Simulation summary

- clean (110) surface of tungsten, reaction [C6H6N]* + HfI4 → I* + [C6H6N]HfI3* at a full inhibitor layer of aniline (bound by aniline → C6H6N* + ½ H2; 2.7 per nm²), 1.48 nm² cell: r2SCAN+rVV10 (remark: not checked against measurements; the top may be a constrained point on the way into the layer) apparent activation energy relative to the separated reactants -0.82 eV
- clean (0001) surface of cobalt, reaction HfCp2Me2 → C12H15Hf* + H* (by C-H scission; HfCp2Me2 = bis(cyclopentadienyl)dimethylhafnium), 0.84 nm² cell: r2SCAN+rVV10 (remark: not checked against measurements; other bonds change too) ΔE_r for forming the adsorbed products from the non-interacting reactants -1.84 eV
- clean TiN(100) surface, reaction Mo(CO)6 → Mo(CO)5* + CO* at a full inhibitor layer of iodoethane (bound by EtI → C2H5* + I*; 1.7 per nm²), less one molecule per cell,, 1.78 nm² cell, gas at 10 Pa: transition-state theory on rev-vdW-DF2//r2SCAN+rVV10 (remark: not checked against measurements; from a constrained structure, not a true saddle; its electronic state is in doubt; with estimated vibrations) E_a(from adsorbed state, 250 °C) in the Arrhenius rate law 0.56 eV, log10 of the rate constant from the adsorbed state in s⁻¹ at 250 °C 7.7, lg(k_rev/s⁻¹), T = 250 °C 10.7, log10 of the site-normalised forward rate (s⁻¹) at 250 °C, reverse step neglected 2.3
- Cu2O(100) with 5.6 bridging OH per nm² (a model of copper's native oxide), reaction O-H* + Ru(EtCp)2 → O-Ru(EtCp)* + EtCpH (Ru(EtCp)2 = bis(ethylcyclopentadienyl)ruthenium), 1.43 nm² cell, gas at 10 Pa: transition-state theory on optB88-vdW//r2SCAN+rVV10 (remark: r2SCAN+rVV10 missed its lab check on sticking probabilities) common logarithm of the net per-site reaction rate in s⁻¹ at 150 °C, competition from other reactions ignored -12.4, common logarithm of the net per-site reaction rate in s⁻¹ at 250 °C, competition from other reactions ignored -10.2
- amorphous SiO2 with 4.1×10¹⁴ OH/cm², reaction [C2H3O2]* + CoCp(CO)2 → [C2H3O2]Co(C5H5)(CO)* + CO (CoCp(CO)2 = dicarbonyl(cyclopentadienyl)cobalt) at a full inhibitor layer of acetic acid (bound by AcOH + OH* → C2H3O2* + H2O; 3.4 per nm²), less one molecule per cell,, 1.45 nm² cell: r2SCAN+rVV10 (remark: not checked against measurements; one patch of a glass that a learned potential made; the slab has a lower form) ΔE_r for forming the adsorbed products from the non-interacting reactants 0.98 eV
- clean (0001) surface of ruthenium, reaction HfCp2Me2 → C12H15Hf* + H* (by C-H scission; HfCp2Me2 = bis(cyclopentadienyl)dimethylhafnium) at a full inhibitor layer of butanal (bound by butanal → C4H7O* + ½ H2; 3.8 per nm²), 1.57 nm² cell: r2SCAN+rVV10 (remark: the inhibitors move aside, over an unknown barrier) Bader charge of the reacting Ru atom at the transition state 0.10 e, Bader charge of the reacting C atom at the transition state -0.24 e, Bader charge of the reacting H atom at the transition state -0.01 e
- bare Ru(0001) versus dried amorphous SiO2, with strained, exposed Si and 1.4 free OH per nm², initial uptake of bis(cyclopentadienyl)ruthenium with no inhibitor, precursor at 10 Pa: transition-state theory on rev-vdW-DF2//r2SCAN+rVV10 (no better than guessing on published processes) (remark: this method missed its lab check on sticking probabilities; first steps on ideal surfaces, not a film's selectivity; one patch of a glass that a learned potential made; the limits are for a further step that takes 1 s or no time; the slab has a lower form; this approach missed its lab check on selectivity; uptake on Ru(0001) may be too high) lower limit of log10 of the uptake rate on Ru(0001) over that on dried SiO2 (150 °C) 9.9, lower limit of log10 of the uptake rate on Ru(0001) over that on dried SiO2 (250 °C) 8.8, lower limit of log10 of the uptake rate on Ru(0001) over that on dried SiO2 (350 °C) 8.1, upper limit of log10 of the uptake rate on Ru(0001) over that on dried SiO2 (150 °C) 19.5, upper limit of log10 of the uptake rate on Ru(0001) over that on dried SiO2 (250 °C) 17.7, upper limit of log10 of the uptake rate on Ru(0001) over that on dried SiO2 (350 °C) 14.7
- amorphous Al2O3 with 7.2×10¹⁴ OH/cm², reaction WF6 → WF5* + F* at a full inhibitor layer of (dimethylamino)trimethylsilane (bound by SiMe3(NMe2) + H* → SiC3H9* + C2H7N; 2.7 per nm²), 1.11 nm² cell: r2SCAN+rVV10 (remark: not checked against measurements; one patch of a glass that a learned potential made; the slab has a lower form) apparent activation energy relative to the separated reactants 0.74 eV, activation energy from the adsorbed state 1.20 eV, ΔE_TS = E_TS(with inhibitor) − E_TS(without inhibitor), best site on each surface 2.20 eV, ΔE_r for forming the adsorbed products from the non-interacting reactants 0.64 eV
- amorphous MoO3 with 4.1 OH per nm² (a model of molybdenum's native oxide), reaction Mo(C6H6)2 → Mo(C6H6)* + C6H6, 1.46 nm² cell: HSE06-D3(BJ)//r2SCAN+rVV10 (remark: not checked against measurements; a structure isn't fully relaxed; one patch of a glass that a learned potential made; other bonds change too) ΔE_rxn (separated reactants → separated products) -1.49 eV
- wurtzite-structure (B4) CoO(0001) with 5.7 bridging OH per nm², standing in for the native oxide of cobalt, HfCl4 adsorbed on a full inhibitor layer of (dimethylamino)trimethylsilane (bound by SiMe3(NMe2) + H* → SiC3H9* + C2H7N; 2.8 per nm²), less one molecule per cell,, 1.40 nm² cell: r2SCAN+rVV10 (remark: not checked against measurements) molecular adsorption energy (negative if bound) -3.30 eV
- amorphous HfO2 with 6.7×10¹⁴ OH/cm², tris(methylcyclopentadienyl)yttrium adsorbed on a full inhibitor layer of butanethiol (bound by BuSH + OH* → C4H9S* + H2O; 3.3 per nm²), less one molecule per cell,, 1.19 nm² cell, gas at 10 Pa: transition-state theory on optB88-vdW//r2SCAN+rVV10 (remark: not checked against measurements; one patch of a glass that a learned potential made; with estimated vibrations) log10 θ_eq of the intact molecule at 250 °C, neglecting reactions -0.2
- Si(100)-(2×1), with one NH2 and one H on each dimer, and every NH2 on the same side of the row, reaction [C4H9S]* + MoCl5 → Cl* + [C4H9S]MoCl4 at a full inhibitor layer of butanethiol (bound by BuSH + NH2* → C4H9S* + NH3; 3.4 per nm²), 1.18 nm² cell, gas at 10 Pa: transition-state theory on optB88-vdW//r2SCAN+rVV10 (remark: not checked against measurements; with estimated vibrations) common logarithm of the net per-site reaction rate in s⁻¹ at 250 °C, competition from other reactions ignored -4.8, common logarithm of the net per-site reaction rate in s⁻¹ at 400 °C, competition from other reactions ignored -4.2, common logarithm of the net per-site reaction rate in s⁻¹ at 550 °C, competition from other reactions ignored -3.8
- amorphous Si3N4 with surface densities of 4.3 NH2 and 4.3 NH per nm², reaction N-H* + Cu(hfac)2 → N-Cu(hfac)* + Hhfac (Cu(hfac)2 = bis(hexafluoroacetylacetonato)copper), 2.33 nm² cell, gas at 10 Pa: transition-state theory on optB88-vdW//r2SCAN+rVV10 (remark: not checked against measurements; a lower, reacted state exists; its edge-sharing tetrahedra may be unusually reactive; one patch of a glass that a learned potential made; the slab has a lower form; with estimated vibrations) activation energy from the local Arrhenius slope for gaseous product desorption at 250 °C 0.90 eV, log10 k in s⁻¹ for the product desorption step at 250 °C 9.3
- hydroxylated monoclinic ZrO2(-111), with 4.5 bridging OH per nm², reaction Ru(acac)3 → Ru(acac)2* + acac* (Ru(acac)3 = tris(acetylacetonato)ruthenium), 1.33 nm² cell: r2SCAN+rVV10 (remark: not checked against measurements) ΔE_r for forming the adsorbed products from the non-interacting reactants -1.96 eV
- hydroxylated hexagonal La2O3(0001) slab with a surface OH concentration of 10.0 nm⁻², reaction O-H* + MoCl5 → O-MoCl4* + HCl at a full inhibitor layer of aniline (bound by aniline + OH* → C6H6N* + H2O; 3.3 per nm²), 1.20 nm² cell: HSE06-D3(BJ)//r2SCAN+rVV10 (remark: not checked against measurements; a surface atom is drawn up, over an unknown barrier; from a constrained structure, not a true saddle; the reference layer relaxed to a lower form; the slab has a lower form; the surface has many forms, and lower ones may exist; the true top may be higher) apparent activation energy relative to the separated reactants -0.43 eV, ΔE_TS = E_TS(with inhibitor) − E_TS(without inhibitor), best site on each surface 3.79 eV
- SiC (4H polytype, (0001) surface, one OH bound to each top Si), reaction Ru(PhEt)(Et-chd) → Ru(PhEt)* + Et-chd (with further changes of bonds; Ru(PhEt)(Et-chd) = (1-ethyl-1,4-cyclohexadiene)(ethylbenzene)ruthenium), 0.98 nm² cell, gas at 10 Pa: transition-state theory on HSE06-D3(BJ)//r2SCAN+rVV10 (remark: r2SCAN+rVV10 missed its lab check on sticking probabilities; a lower path may exist; crowded by its periodic images; from a constrained structure, not a true saddle; on the hexagonally stacked one of this polytype's two terraces; with estimated vibrations) E_a(from adsorbed state, 250 °C) in the Arrhenius rate law 2.68 eV, log10 of the rate constant from the adsorbed state in s⁻¹ at 250 °C -13.0